Simulation summary

amorphous phase of InGaZnO4 (3 K/ps quench), Ga atom (bonded to 4 O; 2.10 Å from the defect) at an O vacancy holding one H (charge +1; as H on metal; the missing O was bonded to 1 In, 1 Ga and 1 Zn; nearest metals In at 1.7 Å, Ga at 2.1 Å, Zn at 2.2 Å, Zn at 2.8 Å and Ga at 3.0 Å) / HSE06 on r2SCAN geometries (remark: such values missed their lab check; a learned potential made the glass) / ⁷¹Ga NMR quadrupolar coupling parameter C_Q: -17.2 MHz